First-principles data

1. AlLiRb2F6 (space group P-3m1, #164): the Bethe-Salpeter equation for an X-ray absorption spectrum (on r2SCAN's bands) Bethe–Salpeter Li 1s photoabsorption cross section at the lowest-energy peak 8.500 Mb
2. TlLiHPO3 (space group C2, #5): the Bethe-Salpeter equation for an X-ray absorption spectrum (on r2SCAN's bands) Bethe–Salpeter Li 1s photoabsorption cross section at the lowest-energy peak 0.970 Mb
3. LiBe2H3I2 (space group P321): the Bethe-Salpeter equation for an X-ray absorption spectrum (on r2SCAN's bands) Bethe–Salpeter Li 1s photoabsorption cross section at the lowest-energy peak 16.75 Mb
4. Cs2LiAlCl6 (space group Fm-3m): the Bethe-Salpeter equation for an X-ray absorption spectrum (on r2SCAN's bands) Bethe–Salpeter Li 1s photoabsorption cross section at the lowest-energy peak 18.9 Mb
5. K2LiAlH6 (space group Fm-3m): the Bethe-Salpeter equation for an X-ray absorption spectrum (on r2SCAN's bands) Bethe–Salpeter Li 1s photoabsorption cross section at the lowest-energy peak 13 Mb